r²SCAN gives the (111) face of KLaTe4 (potassium lanthanum telluride) (P4/nbm) a surface energy of 0.37 J/m².